Calculated properties

Compound, Symmetry, System, Functional, Remark, Result
"methylated amorphous SiO2 (a model of SiOCH), with 2.8 Si-CH3 and 1.4 OH per nm², carrying the product of O-H* + MoOCl4 → O-MoOCl3* + HCl", -, "reaction MoOCl3* + H2 → MoHCl3(OH)*, 1.45 nm² cell, gas at 10 Pa", transition-state theory on r2SCAN+rVV10, "not checked against measurements; one patch of a glass that a learned potential made; the product can fall back, so it assumes a further step that takes 1 s; the reference surface relaxed to a lower form; the slab may have a lower form; with estimated vibrations", "log10 of the net rate per site in s⁻¹ at 150 °C, ignoring competing reactions -21.4; log10 of the net rate per site in s⁻¹ at 250 °C, ignoring competing reactions -19.1; log10 of the net rate per site in s⁻¹ at 350 °C, ignoring competing reactions -17.9; log10 of the net rate per site in s⁻¹ at 450 °C, ignoring competing reactions -17.0"
NH₃* + Br* → NH₂* + HBr* over Mo(110) at an Br precoverage of 3.6 per nm², -, 1.12 nm² cell, optB88-vdW//rev-vdW-DF2, not checked against measurements, ΔE of reaction with adsorbates at infinite separation 1.55 eV
bixbyite In2O3, Ia-3, "B on O's site, with the pure elements as reservoirs", HSE06 hybrid DFT, an unsure finite-size correction; not checked against measurements, formation energy ΔEf with the Fermi level at the center of the bandgap -1.76 eV; most stable charge state with the Fermi level at midgap 5 e; defect formation energy of the +5 charge state for EF at the valence band edge -8.27 eV
corundum (Al₂O₃), -, "carbon–carbon defect pair (C_O–C_O), charge +2, C1 symmetry, local vibrational mode: the only one, mainly a stretch of C-C", RPBE at r2SCAN's lattice, "its lab check passed, but had no case like this", wave number within the harmonic approximation 1795 cm⁻¹
non-crystalline InGaZnO₄, -, "O atom (of a hydroxyl; neighbours In at 2.15 Å (which has 6 O), In at 2.25 Å (6 O), In at 2.51 Å (6 O); H at 0.991 Å; 0.99 Å from the defect) at interstitial H (charge +1; as a hydroxyl; nearest metals In at 2.5 Å, In at 2.7 Å, Ga at 2.7 Å, Ga at 2.9 Å and In at 3.1 Å)", LAK ΔSCF on r2SCAN geometries, "a learned potential made the glass; without the cell's charged background, about 0.2 eV higher per unit of positive charge", O 1s core-level binding energy shift relative to the O average in the defect-free film 1.62 eV
reaction Al(N(CH3)2)2(iPr-amd)* → Al(N(CH3)2)(iPr-amd)* + N(CH3)2* on Al/Ni-terminated NiAl(110), -, "iPr-amd: N,N'-diisopropylacetamidinate", r2SCAN+rVV10//rev-vdW-DF2, the same calculation in rev-vdW-DF2 missed its lab check, activation barrier relative to the adsorbed reactant 0.32 eV; TS energy vs. gas-phase reactant -1.85 eV
tetragonal (P42/nmc) Hf0.5Zr0.5O2 with Y on 12.5% of the cation sites and compensating vacancies on 3.12% of the O sites, -, "clamped to the polar phase's (001) plane at +2% biaxial strain, in its own lowest orientation, one quasi-random Hf14Zr14Y4O62 cell", DFT-LDA, "the same calculation in r2SCAN+rVV10 missed its lab check; the tetragonal cell is distorted, and is tetragonal only on average", "εr^S (static, mean) 30.0; ε⊥ at constant strain (4-fold axis in-plane) 31.6; lowest principal static κ at fixed strain 24.6; ε2^S (static, ε1^S ≤ ε2^S ≤ ε3^S, principal values) 31.4; ε_max^S (static, largest principal value) 34.1"
CoCp2 adsorbed on a free monolayer of h-BN, -, "coverage 0.74 per nm², intact", r2SCAN+rVV10, -, shortest non-bonded adsorbate C to surface B distance 3.20 angstrom; largest change in Co-C bond length on adsorption 0.063 angstrom; largest change in C-C bond length on adsorption -0.032 angstrom
gas-phase dissociative ionization e⁻ + Sc(MeCp)3 → Sc(MeCp)2⁺ + MeCp + 2 e⁻, -, -, r2SCAN-D4//ωB97X-D3(BJ), not checked against measurements, minimum energy thermochemically required for the reaction at 0 K 7.86 eV
diamond cubic Si, Fd-3m, "bismuth–nitrogen defect pair (Bi_Si–N_Si), charge 0, C3v symmetry, local vibrational mode: the only one, 2-fold degenerate", RPBE at r2SCAN's lattice, -, "ω_harm (64-site cell, 1 k-point) 660 cm⁻¹"
hexagonal SiC, P6₃mc, "4H polytype, in shear on (10-10) along [0001], other stresses relaxed", r2SCAN meta-GGA, -, small-strain shear modulus 173 GPa
monoclinic P21/c Hf₀.₅Zr₀.₅O₂ co-doped with Ca (6.25%) and Nb (12.5%) on the cation sublattice, -, "stress-free, one quasi-random Hf13Zr13Nb4Ca2O64 cell", r2SCAN+rVV10, -, density (ρ) 7.482 g/cm³; effective frequency of the polar lattice vibrations 340 cm⁻¹
single gas-phase pair of neutral Y and Cd atoms, -, "lowest electronic state found, relative to the separate atoms", scalar-relativistic CCSD(T), not checked against measurements, interaction potential at an internuclear distance of 0.45 Å 3737.4 eV; interaction potential at an internuclear distance of 0.5 Å 2726.8 eV; interaction potential at an internuclear distance of 0.6 Å 1565.5 eV; interaction potential at an internuclear distance of 0.7 Å 941.3 eV; interaction potential at an internuclear distance of 0.8 Å 564.3 eV; interaction potential at an internuclear distance of 0.9 Å 342.6 eV
"fcc Al(111) with a flat, clean surface", -, 111 Å² surface cell, r2SCAN meta-GGA, -, relaxation of the surface layer spacing d12 (positive if it expands) 1.9 %
single gas-phase pair of neutral V and Hg atoms, -, "lowest electronic state found, spin-unrestricted", scalar-relativistic LDA, unlike r2SCAN's, 2M_S at R = 0.4 Å 1; 2M_S at R = 0.6 Å 1
an O vacancy with added 2 F near the interface of amorphous SiO2 on amorphous InGaZnO4 (model 2), -, 0.5 Å into the amorphous SiO2 from interface 2, r2SCAN meta-GGA, one site in one model; shallow levels aren't counted, equilibrium charge state over the entire bandgap of amorphous InGaZnO₄ 0.00 e
solid Zr(C6H10NO2)2(OtBu)2 (C6H10NO2 has SMILES CC([O-])=CC(=O)N(C)C), -, "molecular crystal, space group C2/c, 2 formula units per primitive cell, hypothetical packing copied from the Ti analogue", r2SCAN+rVV10//rev-vdW-DF2, the same calculation in rev-vdW-DF2 missed its lab check on differences between like compounds, "static energy of sublimation ΔE_sub, phonons and molecular vibrations excluded 163.3 kJ mol⁻¹; solid-to-gas enthalpy change at 298 K 158.1 kJ mol⁻¹"
tetragonal (P42/nmc) ZrO2 with Sm on 12.5% of the cation sites and compensating vacancies on 3.12% of the O sites, -, "stress-free, one quasi-random Zr28Sm4O62 cell", r2SCAN meta-GGA, the same calculation in r2SCAN+rVV10 missed its lab check; a more distorted form of the stress-free polar phase is lower, E − E_Pca2_1 -46.8 meV per formula unit
Cl dopant at the O site of amorphous Ga-Zn-O with cation ratio Ga:Zn = 1:5, -, "charge +1, as a chloride ion, with Cl bonded to Zn at 2.34 Å, Ga at 2.58 Å", r2SCAN meta-GGA, a learned potential made the glass, "highest defect-mode frequency in the harmonic, fixed-host approximation 250 cm⁻¹; QTAIM charge of that Cl atom -0.68 e"
"In-Ga-Zn oxide (amorphous, 4:1:1 metal atomic ratio)", -, "O atom (bonded to 2 In and 2 Zn; 3.50 Å from the defect) at interstitial H (charge -1; as a hydroxyl; nearest metals In at 2.3 Å, Zn at 2.4 Å, In at 2.6 Å, In at 2.7 Å and In at 3.4 Å)", r2SCAN meta-GGA, "such values missed their lab check; a learned potential made the glass; it may ionize in a larger cell; metals trap two of the electrons, and in HSE06 such forms are almost never as stable as charge +1; includes a lasting rearrangement of the glass", electric quadrupole coupling constant C_Q of the O-17 nucleus 1.31 MHz; asymmetry parameter of the nuclear quadrupole interaction 0.68
orthorhombic NbNiAs₂, Pnma, "r2SCAN structure, axes b < a < c", r2SCAN with spin–orbit coupling, -, G/A (ballistic) across (001) 0.241 ×10¹⁵ S/m²; G/A (ballistic) across (100) 0.296 ×10¹⁵ S/m²; G/A (ballistic) across (010) 0.321 ×10¹⁵ S/m²; G/A (ballistic) across (110) 0.315 ×10¹⁵ S/m²; G/A (ballistic) across (101) 0.294 ×10¹⁵ S/m²; G/A (ballistic) across (011) 0.316 ×10¹⁵ S/m²
Ga atom adsorbed on free-standing graphene containing a divacancy with 4 N-for-C substitutions around its edge, -, -, HSE06+rVV10 on r2SCAN+rVV10 geometries, the same calculation in r2SCAN+rVV10 missed its lab check, depth of the deepest binding site below the free-atom energy (positive if bound) 5.33 eV; energy at the most stable site relative to an adatom on the pristine sheet -4.33 eV
Cl at an interstitial site in amorphous In-Zn oxide (In:Zn = 1:5 at. ratio), -, "charge -1, as a chloride ion, with Cl bonded to Zn at 2.35 Å, Zn at 2.52 Å, Zn at 2.61 Å", r2SCAN meta-GGA, a learned potential made the glass, "highest defect-mode frequency in the harmonic, fixed-host approximation 254 cm⁻¹; QTAIM charge of that Cl atom -0.69 e"
reaction of the F⁻ anion with Si(OH)₂F–OSi(OH)₃ (model compound for SiO₂) that cleaves the Si–O linkage in water, -, "3 further explicit waters, etchant at 1 mol/L, associative path", ωB97M-V/SMD//B3LYP-D4, this method missed its lab check, "gas-phase electronic contribution to the activation free energy at 25 °C 47.2 kJ mol⁻¹; continuum solvation correction ΔΔG_solv to the free-energy barrier at 25 °C 24.2 kJ mol⁻¹; zero-point correction to the Gibbs free energy barrier at 25 °C -6.1 kJ mol⁻¹; thermal enthalpy term in the activation free energy at 25 °C -1.2 kJ mol⁻¹; entropic component of the activation free energy (−TΔS, 25 °C) 1.2 kJ mol⁻¹"